Simulation summary

yttrium tantalum niobium oxide Y2TaNbO8 (C2, No. 5), +1.5% uniaxial strain along [001] by DFT-PBEsol => lowest optical phonon at the zone centre (negative if imaginary) 120.2 cm⁻¹
rhombohedral Sb (R-3m), at 1.5 GPa by DFT-PBEsol => lowest optical phonon at the zone centre (negative if imaginary) 80.63 cm⁻¹
lanthanum scandium oxide La5ScO9 (P3m1, No. 156) by SevenNet-l3i5 (machine-learned potential) => lowest optical phonon at the zone centre (negative if imaginary) -78.15 cm⁻¹
ordered ZnS0.5Te0.5 (P-4m2, No. 115), -2.25% biaxial strain in the (110) plane by DFT-PBE => lowest optical phonon at the zone centre (negative if imaginary) 66.79 cm⁻¹
ZrHfO4 (P2/c) by PET-MAD-S 1.6 (machine-learned potential) => lowest optical phonon at the zone centre (negative if imaginary) 110.1 cm⁻¹
mercury zinc telluride Hg2ZnTe3 (C2, No. 5) by DFT-PBE => lowest optical phonon at the zone centre (negative if imaginary) 23.12 cm⁻¹
Ba2SrTi3O9 (Amm2) by rigid-ion Morse (force field) (remark: doubtful) => lowest optical phonon at the zone centre (negative if imaginary) 91.33 cm⁻¹
Ge1 Si1 Ti1 Zr1 (Pm, No. 6) by PET-OMAD-S (machine-learned potential) => lowest optical phonon at the zone centre (negative if imaginary) 121.2 cm⁻¹
orthorhombic tridymite (silica) (C2221, No. 20), +1.6% uniaxial strain along [100], other dimensions held by BKS (force field) => lowest optical phonon at the zone centre (negative if imaginary) 31.06 cm⁻¹
Li-Ni-Ga compound LiNiGa2 (Fm-3m, No. 225) by DFT-PBE => lowest optical phonon at the zone centre (negative if imaginary) 158.8 cm⁻¹
Ag-Cu-In compound AgCuIn (R3m, No. 160) by PET-OMAD-S (machine-learned potential) => lowest optical phonon at the zone centre (negative if imaginary) 79.09 cm⁻¹
Fe-Pd-Ni compound Fe2PdNi (P4/mmm, No. 123) by EAM (force field) => lowest optical phonon at the zone centre (negative if imaginary) 139.8 cm⁻¹